gaseous CMe (name: methylcarbon) was studied in PBE0-D3(BJ)//ωB97X-D3(BJ) (remark: not checked against measurements), where its first vertical ionization energy equals 8.86 eV, its IE_ad equals 8.58 eV, its E(neutral) − E(anion) with both at the neutral equilibrium geometry equals 0.28 eV and its anion vertical electron detachment energy (VEDE) equals 0.75 eV.
WBr* + * → W* + Br* on Si-terminated tetragonal WSi2(112), with * a surface site was studied in rev-vdW-DF2, where its tungsten-bromine distance in the activated complex (bond being broken) equals 3.35 Å, its modulus of the imaginary harmonic frequency of the transition structure on a rigid slab equals 49 1/cm, its transition-state net Bader charge of the adsorbate equals -0.49 e and its zero-point energy correction to the forward activation energy equals -0.01 eV.
the Au–Bi pair (neutral atoms, isolated) (positive sign corresponds to δ+ on Bi, lowest electronic state obtained) was studied in scalar-relativistic r²SCAN, where its dipole moment μ at an interatomic distance of 1.6 Å equals 0.03 D, its dipole moment μ at an interatomic distance of 1.8 Å equals -0.28 D, its dipole moment μ at an interatomic distance of 2 Å equals -0.34 D, its dipole moment μ at an interatomic distance of 2.2 Å equals -0.19 D and its dipole moment μ at an interatomic distance of 2.4 Å equals 0.10 D.
Within r²SCAN+rVV10, H2S (one molecule) on hexagonal bilayer SiO2 (free-standing, no defects) (physisorbed) is found to have a maximum displacement of the membrane atoms of 0.02 Å and a total spin moment M_s of 0.00 Bohr magnetons.
Within LAK on r²SCAN geometries, an O atom (bonded to 2 In, 1 Ga and 1 Zn; 3.96 Å from the defect) at interstitial H (charge -1; as a hydroxyl; nearest metals Ga at 2.4 Å, In at 2.6 Å, In at 2.7 Å, Ga at 2.7 Å and Ga at 2.9 Å) in reduced-density amorphous InGaZnO4 (ρ = 5.53 g cm⁻³) (remark: such values missed their lab check; a learned potential made the glass; metals trap two of the electrons, and in HSE06 such forms are almost never as stable as charge +1) is found to have an oxygen-17 quadrupolar coupling C_Q of -2.89 MHz.
MoO2Cl2 adsorbed on a full inhibitor layer of trimethylamine (bound by NMe3 → C3H8N* + ½ H2; 3.3 per nm²), less one molecule per cell, on clean Mo(110) surface (surface cell area 1.54 nm², p = 10 Pa) was studied in transition-state theory on optB88-vdW//r²SCAN+rVV10 (remark: not checked against measurements; a better pose may have been missed; its electronic state is in doubt; with estimated vibrations), where its log10 θ_eq of the intact molecule at 400 °C, neglecting reactions equals 0.0.
Within DFT (LDA), polar orthorhombic (Pca21) HfO2 with Y on 3.12% of the cation sites and Nb on 3.12% of the cation sites (stress-free, one quasi-random Hf30YNbO64 cell) is found to have an orientationally averaged static dielectric constant, clamped cell of 21.6, a static dielectric constant for E ∥ a (long axis), clamped cell of 19.5, an ε_22^S (static) of 23.9 and a static dielectric tensor component ε_33 at fixed strain, with 3 along the polar axis c of 21.4.
A Ga atom (bonded to 4 O; 3.67 Å from the defect) at an O vacancy (charge +2; the missing O was bonded to 1 Ga and 3 Zn; nearest metals Zn at 2.1 Å, Zn at 2.4 Å, Ga at 2.5 Å, Ga at 2.9 Å and Zn at 3.2 Å) in amorphous In-Ga-Zn oxide (In:Ga:Zn = 1:3:6) was studied in LAK on r²SCAN geometries (remark: such values missed their lab check; a learned potential made the glass; the structure isn't a minimum in HSE06; includes a lasting rearrangement of the glass), where its ⁷¹Ga quadrupolar coupling constant C_Q equals -21.1 MHz.
Heusler ScCu2In (relaxed using the r2SCAN functional) was studied in r²SCAN + SOC + Boltzmann transport with a constant relaxation time (remark: the same calculation in r2SCAN missed its lab check on Hall coefficients for a constant mean free path; the mean Hall coefficient's sign depends on the scattering that is assumed), where its ordinary Hall effect (OHE) coefficient at 295 K (weak field, negative for electrons) equals -0.278 ×10⁻¹⁰ m³/C.
Within PBE0-D3(BJ)/SMD//B3LYP-D4, the aqueous cleavage of the As-O bond of As(OH)2-OAs(OH)2 (a cluster model of the native oxide of a III-V compound of As) by HF (3 further explicit waters, etchant at 1 mol/L, direct path with no adduct) (remark: this method missed its lab check) is found to have an activation free energy at 25 °C (largest rise from the reactants or any earlier minimum) of 71.0 kJ/mol and a base-10 logarithm of the per-bond Eyring rate in s⁻¹ at 25 °C and an etchant concentration of 1 mol L⁻¹ of 0.4.
Within PBE0-D3(BJ)//ωB97X-D3(BJ), the gas-phase dissociation W(iPr)F5 → WF5 + iPr (remark: not checked against measurements) is found to have a BDE(0 K) of 1.81 eV.
wet-chemical Si-H bond oxidation by aqueous H2O2 in a Si(GeH3)(SiH3)2-H cluster representing SiGe (oxidation by a one-step mechanism, 1 mol dm⁻³ etchant, 3 explicit water molecules added) was studied in ωB97M-V/C-PCM//B3LYP-D4 (remark: this method missed its lab check; the change with temperature is unreliable; B3LYP-D4 and ωB97M-V disagree, so the saddle may be misplaced; probably too high, as this functional overestimates saddles with a long O-O bond), where its base-10 logarithm of the per-bond Eyring rate in s⁻¹ at 80 °C and an etchant concentration of 1 mol L⁻¹ equals -16.5.
Within rev-vdW-DF2 on r²SCAN+rVV10 geometries, the reaction Si-O + H2 → Si-H + H-O of one molecule with one Si-O bond in organosilicate glass (SiCOH) with one methyl group to three Si (modelled as Si30C10O55H30) (mean over 3 typical bonds) (remark: barely checked against measurements; the glass is a bond-switching model; probably about 0.2 eV too low, to judge by coupled cluster on molecules) is found to have a barrier height ΔE‡ relative to the infinitely separated molecule and glass of 2.56 eV and a transition-state energy above the molecule's lowest state beside the bond of 2.64 eV.
The reaction Ga* + F* + CH3SH(g) → Ga(SCH3)* + HF(g) at a top Ga atom (originally bonded to 3 F and 2 O) on F-terminated β-Ga2O3(010) (11.6 F/nm²) (1.37 nm² surface cell) was studied in HSE06-D3(BJ)//r²SCAN+rVV10 (remark: not checked against measurements; the surface is metastable, as it has a lower form), where its reaction energy of the ligand's uptake equals -1.10 eV.
an interstitial O2 molecule in amorphous In-Ga oxide (In:Ga = 1:1) (at a site beside a void where it rests at charge 0 as a triplet O2 molecule, with O bonded to no metal, and O bonded to no metal) was studied in HSE06 (relaxed in HSE06) (remark: a learned potential made the glass; not checked against measurements, and a related check on crystals missed; one site in one model), where its (0/-) defect level below the bottom of the conduction band equals 0.58 eV.
Within RPBE-D3//r²SCAN+rVV10, aniline adsorbed on β-Si3N4(0001) with 6.0 OH and 6.0 NH per nm² (intact molecule, surface coverage 0.67 nm^-2) (remark: not checked against measurements; the surface is metastable, as it has a lower form) is found to have an adsorption energy (negative if bound) of -0.72 eV.